Formula; Case; Theory; Remark; ⁶⁷Zn quadrupolar coupling constant C_Q [MHz]
a-In-Zn-O (cation ratio In:Zn = 1:3); "Zn atom (bonded to 4 O; to 5 O without the defect; 2.39 Å from the defect) at an O vacancy holding one H (charge -1; as H on metal; the missing O was bonded to 2 In and 2 Zn; nearest metals Zn at 1.8 Å, In at 2.0 Å, In at 2.3 Å, Zn at 2.4 Å and Zn at 3.3 Å)"; HSE06 on r2SCAN geometries; "such values missed their lab check; a learned potential made the glass; it may ionize in a larger cell; metals trap two of the electrons, and in HSE06 such forms are almost never as stable as charge +1"; -26.4